Calculated properties

| crystal | case | method | remark | result |
|---|---|---|---|---|
| underdense amorphous InGaZnO4 of density 5.53 g/cm³ | O atom (bonded to 1 In, 1 Ga and 2 Zn; 3.14 Å from the defect) at an O vacancy holding two H (charge +2; as one H on metal and a hydroxyl; the missing O was bonded to 4 In; nearest metals In at 2.3 Å, In at 2.3 Å, In at 2.3 Å, In at 2.6 Å and Ga at 3.6 Å) | HSE06 on r2SCAN geometries | such values missed their lab check; a learned potential made the glass | quadrupole coupling C_Q of ¹⁷O -3.36 MHz |
| amorphous indium gallium oxide with an atomic In:Ga ratio of 2:1 | O atom (bonded to 4 In; 3.50 Å from the defect) at an O vacancy holding one H (charge -1; as H on metal; the missing O was bonded to 2 In and 1 Ga; nearest metals In at 1.8 Å, In at 2.2 Å, Ga at 2.9 Å, Ga at 3.2 Å and Ga at 3.2 Å) | HSE06 on r2SCAN geometries | such values missed their lab check; a learned potential made the glass; it may ionize in a larger cell; metals trap two of the electrons, and in HSE06 such forms are almost never as stable as charge +1; the sign means little, as η is near 1 | quadrupole coupling C_Q of ¹⁷O -1.55 MHz |
| amorphous In-Ga-Zn-O (In:Ga:Zn = 10:1:1) | O atom (bonded to 4 In; 3.30 Å from the defect) at an O vacancy (charge +2; the missing O was bonded to 3 In; nearest metals In at 1.9 Å, In at 2.2 Å, In at 2.6 Å, In at 3.5 Å and In at 3.7 Å) | DFT-r2SCAN | such values missed their lab check; a learned potential made the glass; the structure isn't a minimum in HSE06; includes a lasting rearrangement of the glass | quadrupole coupling C_Q of ¹⁷O -1.69 MHz; field-gradient asymmetry η 0.46 |
| amorphous indium zinc oxide with an atomic In:Zn ratio of 1:5 | O atom (bonded to 2 In and 2 Zn; 3.27 Å from the defect) at an O vacancy holding one H (charge +1; as H on metal; the missing O was bonded to 3 In; nearest metals In at 2.1 Å, In at 2.2 Å, In at 2.9 Å, In at 3.5 Å and Zn at 3.6 Å) | DFT-r2SCAN | such values missed their lab check; a learned potential made the glass | quadrupole coupling C_Q of ¹⁷O 2.08 MHz; field-gradient asymmetry η 0.47 |
| amorphous In-Ga-Zn-O (In:Ga:Zn = 1:1:2) | O atom (bonded to 1 Ga and 2 Zn; 3.51 Å from the defect) at interstitial H (charge -1; as a hydroxyl; nearest metals Ga at 2.4 Å, In at 2.6 Å, Zn at 2.9 Å, Ga at 3.1 Å and Ga at 3.3 Å) | LAK on r2SCAN geometries | such values missed their lab check; a learned potential made the glass; metals trap two of the electrons, and in HSE06 such forms are almost never as stable as charge +1; includes a lasting rearrangement of the glass | quadrupole coupling C_Q of ¹⁷O 3.80 MHz |
| amorphous In-Ga-Zn oxide (In:Ga:Zn = 1:3:6) | O atom (of a hydroxyl; neighbours Ga at 1.85 Å (which has 5 O), Ga at 2.04 Å (5 O); H at 0.982 Å; 0.98 Å from the defect) at interstitial H (charge +1; as a hydroxyl; nearest metals Zn at 2.4 Å, Ga at 2.4 Å, Ga at 2.5 Å, Ga at 2.5 Å and Zn at 2.6 Å) | DFT-r2SCAN | such values missed their lab check; a learned potential made the glass; includes a lasting rearrangement of the glass | quadrupole coupling C_Q of ¹⁷O 6.59 MHz; field-gradient asymmetry η 0.60 |
| amorphous In-Ga-Zn-O (In:Ga:Zn = 1:2:1) | O atom (bonded to 2 In and 2 Ga; 3.11 Å from the defect) at interstitial H (charge -1; as a hydroxyl; nearest metals Ga at 2.5 Å, Ga at 2.6 Å, Ga at 2.6 Å, Ga at 2.6 Å and In at 2.6 Å) | LAK on r2SCAN geometries | such values missed their lab check; a learned potential made the glass; metals trap two of the electrons, and in HSE06 such forms are almost never as stable as charge +1 | quadrupole coupling C_Q of ¹⁷O 1.66 MHz |
| amorphous In-Ga-Zn-O (In:Ga:Zn = 2:1:2) | O atom (bonded to 1 In, 1 Ga and 1 Zn at 1.86 to 2.10 Å), sample 2, generated by quenching, no defect introduced | r2SCAN with semicore states | such values missed their lab check; a learned potential made the glass | quadrupole coupling C_Q of ¹⁷O 4.30 MHz |
| amorphous In-Ga-Zn oxide (In:Ga:Zn = 1:1:4) | O atom (bonded to 2 Ga and 2 Zn; 2.60 Å from the defect) at an O vacancy holding one H (charge -1; as H on metal; the missing O was bonded to 1 In, 1 Ga and 2 Zn; nearest metals Zn at 1.6 Å, In at 1.6 Å, Zn at 2.1 Å, Zn at 2.4 Å and Ga at 2.9 Å) | LAK on r2SCAN geometries | such values missed their lab check; a learned potential made the glass; it may ionize in a larger cell; metals trap two of the electrons, and in HSE06 such forms are almost never as stable as charge +1 | quadrupole coupling C_Q of ¹⁷O 3.25 MHz |
| amorphous In-Ga-Zn-O (In:Ga:Zn = 4:2:3) | O atom (bonded to 1 In and 3 Zn; 3.19 Å from the defect) at an O vacancy holding two H (charge +2; as one H on metal and a hydroxyl; the missing O was bonded to 2 In and 2 Ga; nearest metals Ga at 1.8 Å, Ga at 2.2 Å, In at 2.4 Å, In at 2.5 Å and Zn at 3.5 Å) | HSE06 on r2SCAN geometries | such values missed their lab check; a learned potential made the glass | quadrupole coupling C_Q of ¹⁷O -2.06 MHz |
| amorphous In-Ga-Zn-O (In:Ga:Zn = 5:1:3) | O atom (bonded to 2 In and 1 Zn at 1.97 to 2.07 Å), sample 4, generated by quenching, no defect introduced | LAK on r2SCAN geometries | such values missed their lab check; a learned potential made the glass | quadrupole coupling C_Q of ¹⁷O 4.64 MHz |
| amorphous In-Ga-Zn-O (In:Ga:Zn = 2:2:1) | O atom (bonded to 2 In and 1 Ga; to 3 In and 1 Ga without the defect; 3.72 Å from the defect) at interstitial H (charge +1; as a hydroxyl; nearest metals In at 2.3 Å, Ga at 2.6 Å, In at 2.6 Å, In at 2.7 Å and Ga at 2.9 Å) | LAK on r2SCAN geometries | such values missed their lab check; a learned potential made the glass | quadrupole coupling C_Q of ¹⁷O 4.73 MHz |